DFT results

## CaFe3O(PO4)3 (P21/m)
r²SCAN+U results
density: 3.52 g/cm³
energy above competing phases: -8 meV/atom

## Sc2Ni3Ga (P63/mmc)
GGA-PBEsol results
density: 6.69 g/cm³
energy above competing phases: -18 meV/atom
states at Fermi level: 0.70 per eV per atom

## V3ON3 (I-4)
r2SCAN meta-GGA results
density: 5.14 g/cm³
energy above competing phases: 124 meV/atom
cohesive energy: 5.88 eV/atom
states at Fermi level: 0.29 per eV per atom

## Li2Mg22N7F25 (Pmm2)
r²SCAN+rVV10 results
density: 3.16 g/cm³
energy above competing phases: 48 meV/atom
cohesive energy: 4.65 eV/atom

## Sr3Sn2O7 (Cmcm)
r2SCAN meta-GGA results
density: 5.97 g/cm³
energy above competing phases: 1 meV/atom
cohesive energy: 5.22 eV/atom

## Zn15Pb2Ge13Si2As32 (P-4)
HSE06 hybrid DFT results
density: 5.29 g/cm³
energy above competing phases: 36 meV/atom

## B4As2O9 (P3)
r2SCAN meta-GGA results
density: 2.66 g/cm³
energy above competing phases: 54 meV/atom
cohesive energy: 5.77 eV/atom

## WCo3Ge4 (R3)
r2SCAN meta-GGA results
density: 10.11 g/cm³
energy above competing phases: 181 meV/atom
cohesive energy: 4.61 eV/atom
states at Fermi level: 0.42 per eV per atom

## Na2SrTeI2 (Pmmn)
r²SCAN+rVV10 results
density: 4.11 g/cm³
energy above competing phases: 35 meV/atom
cohesive energy: 3.22 eV/atom

## wurtzite ZnS (P63mc)
r²SCAN+rVV10 results
density: 4.18 g/cm³
energy above competing phases: -568 meV/atom
cohesive energy: 3.35 eV/atom
lab value: density = 4.09 g/cm³ (wurtzite 2H, X-ray density); ZnS (phase not stated): cohesive energy = 3.18 eV per atom (bulk 3D crystal)

## Ca2AsN (I4/mmm)
r2SCAN meta-GGA results
density: 3.25 g/cm³
energy above competing phases: 58 meV/atom
cohesive energy: 4.05 eV/atom
states at Fermi level: 0.44 per eV per atom

## ScHf6N9 (P-31m)
r2SCAN meta-GGA results
density: 9.79 g/cm³
energy above competing phases: 102 meV/atom
cohesive energy: 7.14 eV/atom